Simulation summary

1. HfSn2GeO8 (Pmmm): PBEsol incompressibility 203 GPa
2. CrRh2Sn (I4/mmm), +2% uniaxial strain along [110], other dimensions held: rev-vdW-DF2+SOC calculated energy band gap 0.00 eV
3. B2 PdAl: HSE06 volume 14.2 Å³ per atom
4. YB2C2 (I4/mcm), fixed CaB2C2 cell: HLE17 density of states within about 0.2 eV of the Fermi energy 0.185 states/eV per atom